Calculated properties

compound	system	theory	remark	result
H adlayer on the Rh(111) surface	1.01 nm² cell	optB88-vdW//rev-vdW-DF2	-	mean formation energy per adsorbate at 1.0 per nm², against H<sub>2</sub>(g) -0.46 eV; mean formation energy per adsorbate at 4.0 per nm², against H<sub>2</sub>(g) -0.45 eV; mean formation energy per adsorbate at 6.0 per nm², against H<sub>2</sub>(g) -0.45 eV; mean formation energy per adsorbate at 7.9 per nm², against H<sub>2</sub>(g) -0.45 eV; mean formation energy per adsorbate at 9.9 per nm², against H<sub>2</sub>(g) -0.44 eV; mean formation energy per adsorbate at 11.9 per nm², against H<sub>2</sub>(g) -0.44 eV
Ti segregated to the coincidence interface between Mo(110) and Ru(0001)	substituting on the most open Mo site, one solute atom per 1.05 nm², matched at 15:16 surface cells, rotated by 24.7°, Ru strained by 3% and 0.9%	r²SCAN	not checked against measurements; an idealized interface, with no sites tried inside the Ru	solute binding energy relative to a substitutional site in bulk Mo, negative if bound -0.09 eV
Zn single atom on defective free-standing 1H-WSe<sub>2</sub> monolayer with one missing W atom	-	HSE06+rVV10 on r²SCAN+rVV10 geometries	the same calculation in r2SCAN+rVV10 missed its lab check	depth of the deepest binding site below the free-atom energy (positive if bound) 3.49 eV; energy at the most stable site relative to an adatom on the pristine sheet -3.28 eV
amorphous InGaZnO<sub>4</sub>	O atom (bonded to 2 In, 1 Ga and 1 Zn at 1.90 to 2.24 Å), defect-free, quenched sample 5	HSE06 on r²SCAN geometries	such values missed their lab check; a learned potential made the glass; the sign means little, as η is near 1	¹⁷O QCC (C_Q) -1.75 MHz